First-principles data

Ir3Sc3SiP2 [P-62m, #189] was studied in r2SCAN, where its volume equals 15.2 Å³/atom. γ'-MoC was studied in r2SCAN, where its formation energy equals 0.07 eV/atom. When MoC (phase not stated) is measured, the formation enthalpy is -2 kcal/mol (298 K). NbOBr2 [P-1, #2] (gap: HSE06, wavelength: 589, thickness: 500) was studied in an independent-particle absorption spectrum (r2SCAN, shifted to HSE06's gap), where its calculated height of the onset of absorption above the band gap equals 0.32 eV, its absorption coefficient at 589 nm equals 1.71 per μm and its limiting solar efficiency of a film 500 nm thick equals 13.3 %. Within r2SCAN, Li2O [Fm-3m] is found to have a density-of-states mass of the electrons of 1.12 mₑ, an electron mass in the lightest direction of 0.52 mₑ, an electron mass in the heaviest direction of 0.52 mₑ, a density-of-states mass of the holes of 7.14 mₑ, a hole mass in the lightest direction of 2.18 mₑ and a hole mass in the heaviest direction of 2.18 mₑ. Within r2SCAN, from the optical spectrum, IrY2Br2 [P63/mmc, #194] is found to have a plasma energy of the free electrons of 2.55 eV. Within r2SCAN+rVV10, Ga7Sb5Se2I2 [Imm2] (remark: or more) is found to have a hole mass in the heaviest direction of 50 mₑ. Within rev-vdW-DF2, AuCs2Cl4 [P-1, #2] is found to have a volume of 32.8 Å³/atom. Within r2SCAN, K2NbO4H [Cm, #8] is found to have a formation energy of -2.27 eV/atom. Within r2SCAN+rVV10, Sn2ZnMgBa [P4/nmm, #129] is found to have a volume of 26.9 Å³/atom. Si17N21 [C2/m, #12] was studied in r2SCAN, where its density-of-states mass of the electrons equals 0.97 mₑ, its electron mass in the lightest direction equals 0.47 mₑ, its electrons' distance to the next band at their edge equals 0.05 eV, its density-of-states mass of the holes equals 1.78 mₑ, its hole mass in the lightest direction equals 0.38 mₑ and its holes' distance to the next band at their edge equals 0.61 eV. ZnNiLi [Imm2, #44] was studied in phonons alone in PBEsol, at 300 K, where its mean free path of electrons at 300 K equals 16.0 nm. Cs2TeSe4 [C2/m] was studied in r2SCAN+rVV10, where its density equals 4.79 g/cm³, its energy above competing phases equals -24 meV/atom and its cohesive energy equals 2.90 eV/atom.